{"formula": "GaSc2B2P4N", "sg": "Imm2", "xc": "mTASK", "density of states within about 0.2 eV of the Fermi level [states/eV per atom]": 0.102}
{"formula": "cobalt indium titanium oxide CoIn2TiO6", "sg": "R3", "xc": "GGA-PBEsol", "magnetic moment [μB/atom]": 0.30}
{"formula": "PbLaBiZrO6", "sg": "R3", "xc": "r2SCANh", "onset of strong absorption (10 per μm) [eV]": 4.463, "reflectance at 589 nm [%]": 15.37, "refractive index at 589 nm": 2.290, "extinction coefficient at 589 nm": 0.000, "refractive index at 193 nm": 2.820, "extinction coefficient at 193 nm": 1.495}
{"formula": "ordered Ba1.5Ca0.5CoO4", "sg": "P-3m1", "xc": "r2SCAN meta-GGA", "remark": "not the ground state", "electron effective mass [m_e]": 2.50}
{"formula": "Sb2SnTeSe4", "sg": "P1", "xc": "PET-OMAD-S+D3(BJ) (machine-learned potential)", "formation energy [eV/atom]": -0.07}
{"formula": "ordered Cd0.6Zn0.4S0.2Te0.8", "sg": "Cm", "xc": "r2SCAN+rVV10", "remark": "doubtful: it includes the strain energy of another functional's geometry", "formation energy [eV/atom]": -0.57}
{"formula": "CrCu2Pd intermetallic", "sg": "Fm-3m", "xc": "TASK", "remark": "not the ground state", "density of states within about 0.2 eV of the Fermi level [states/eV per atom]": 0.332, "mean Fermi velocity [10⁵ m/s]": 6.482, "spin polarisation near the Fermi level [%]": 14.65, "largest spin moment on one atom [μB]": 4.005}
{"formula": "MgCu5S5Se", "sg": "P3m1", "case": "(0001) in-plane biaxial strain of -0.75%", "xc": "r2SCAN meta-GGA", "lattice constant a [Å]": 3.709, "lattice constant c [Å]": 18.49, "density [g/cm³]": 4.381, "mean distance to the nearest neighbour [Å]": 2.261, "shortest distance from Mg to its first shell of neighbours [Å]": 2.366, "longest distance from Mg to its first shell of neighbours [Å]": 2.446}
{"formula": "Fe3CoMnNi intermetallic", "sg": "P4mm", "case": "(001) in-plane biaxial strain of -1.6%", "xc": "rMS-RPBEl", "calculated band gap [eV]": 0.00}
{"formula": "Ta7Mo intermetallic", "sg": "R-3m", "xc": "PET-OMat-S (machine-learned potential)", "shear modulus (Hill average) [GPa]": 37.23, "Young's modulus (Hill average) [GPa]": 104.9, "elastic constant C11 [GPa]": 237.7, "elastic constant C12 [GPa]": 171.1, "elastic constant C13 [GPa]": 164.7, "elastic constant C33 [GPa]": 245.8}
{"formula": "dibarium trisilicate", "sg": "P21", "case": "(001) in-plane biaxial strain of +1.5%", "xc": "r2SCAN meta-GGA", "calculated band gap [eV]": 5.14}
{"formula": "C2H5Cl", "sg": "P21/c", "xc": "HSE06+D3(BJ)", "calculated smallest direct gap [eV]": 7.369}